{"formula": "Sr2YPSe6", "sg": "I4/mcm", "xc": "r2SCAN", "remark": "the magnetic order is undecided", "magnetic moment [μB/atom]": 0.00}
{"formula": "tetragonal TiWB2", "sg": "I41md", "xc": "r2SCAN", "magnetic moment [μB/atom]": 0.00}
{"formula": "cubic Ga2B", "sg": "Im-3", "xc": "r2SCAN", "magnetic moment [μB/atom]": 0.00}
{"formula": "orthorhombic BeSi2Sb2", "sg": "Cmc21", "xc": "r²SCAN+rVV10", "magnetic moment [μB/atom]": 0.00}
{"formula": "hexagonal NaSr8Ta3O15", "sg": "P63/m", "xc": "r2SCAN", "remark": "the magnetic order is undecided", "magnetic moment [μB/atom]": 0.07}
{"formula": "hexagonal AsF5", "sg": "P63/mmc", "xc": "r2SCAN", "magnetic moment [μB/atom]": 0.00}
{"formula": "Cs3AuPb2Sn2", "sg": "Pmmn", "xc": "r²SCAN+rVV10", "magnetic moment [μB/atom]": 0.00}
{"formula": "Fe5PdGa6", "sg": "Immm", "xc": "r2SCAN", "magnetic moment [μB/atom]": 0.00}
{"formula": "tetragonal Sc5C2", "sg": "I41/a", "xc": "r2SCAN", "magnetic moment [μB/atom]": 0.00}
{"formula": "AgV2O5", "sg": "C2", "xc": "r²SCAN+U", "magnetic moment [μB/atom]": 0.00}
{"formula": "Zr3Ti2Mn3", "sg": "P63/mmc", "xc": "r2SCAN", "magnetic moment [μB/atom]": 0.63}
{"formula": "monoclinic ZrSi2S6", "sg": "C2/c", "xc": "r²SCAN+rVV10", "magnetic moment [μB/atom]": 0.00}
{"formula": "rhombohedral CuScO", "sg": "R3", "xc": "r2SCAN", "magnetic moment [μB/atom]": 0.00}
{"formula": "Ni3Pt4", "sg": "Immm", "xc": "r2SCAN", "magnetic moment [μB/atom]": 0.60}
{"formula": "tetragonal Si5C2O14", "sg": "P-4n2", "xc": "PBE0", "magnetic moment [μB/atom]": 0.00}
{"formula": "triclinic NiCoMoS4", "sg": "P1", "xc": "r²SCAN+rVV10", "magnetic moment [μB/atom]": 0.04}
{"formula": "hexagonal SrAlO2F", "sg": "P63/mmc", "xc": "r2SCAN", "magnetic moment [μB/atom]": 0.00}
{"formula": "tetragonal CdSnSb2", "sg": "P-4m2", "xc": "r²SCAN+rVV10", "magnetic moment [μB/atom]": 0.00}
{"formula": "monoclinic Rh(BF4)F2", "sg": "C2/m", "xc": "r2SCAN", "magnetic moment [μB/atom]": 0.00}
{"formula": "monoclinic Ti3Sb4", "sg": "C2/m", "xc": "r²SCAN+rVV10", "magnetic moment [μB/atom]": 0.00}
{"formula": "orthorhombic Zn2GaO3(NO3)", "sg": "Cmc21", "xc": "r²SCAN+rVV10", "magnetic moment [μB/atom]": 0.00}
{"formula": "WOSe", "sg": "P3m1", "xc": "r²SCAN+rVV10", "magnetic moment [μB/atom]": 0.00}
{"formula": "tetragonal TiMoAl6", "sg": "P4/mmm", "xc": "r2SCAN", "magnetic moment [μB/atom]": 0.00}
{"formula": "rhombohedral Tl6IrO12", "sg": "R-3", "xc": "r2SCAN", "remark": "the magnetic order is undecided", "magnetic moment [μB/atom]": 0.16}
{"formula": "orthorhombic ScGeNbO6", "sg": "Pna21", "xc": "r2SCAN", "magnetic moment [μB/atom]": 0.00}
{"formula": "rhombohedral Si2CO6", "sg": "R-3", "xc": "r²SCAN+rVV10", "magnetic moment [μB/atom]": 0.00}
{"formula": "BaYO(BO3)", "sg": "Ama2", "xc": "r2SCAN", "magnetic moment [μB/atom]": 0.00}
{"formula": "orthorhombic LaIr2Al3", "sg": "Cmcm", "xc": "r2SCAN", "magnetic moment [μB/atom]": 0.00}
{"formula": "orthorhombic V2O5", "sg": "Pnma", "xc": "r²SCANh", "magnetic moment [μB/atom]": 0.00}
{"formula": "Ir2CoGa", "sg": "Fm-3m", "xc": "r2SCAN", "magnetic moment [μB/atom]": 0.66}
{"formula": "rhombohedral Li3MoO5", "sg": "R-3m", "xc": "r²SCAN+rVV10", "magnetic moment [μB/atom]": 0.00}
{"formula": "monoclinic In2Cr2O7", "sg": "C2/m", "xc": "r²SCAN+U", "magnetic moment [μB/atom]": 0.00}